When Si-site Cu at the symmetric tilt grain boundary with (112) boundary plane and [1-10] tilt axis in C11b MoSi2 (one solute atom per 0.82 nm²) is calculated with PBEsol (remark: not checked against measurements), the segregation energy from a substitutional site in bulk MoSi2 (negative if bound) (most stable site) is -0.63 eV.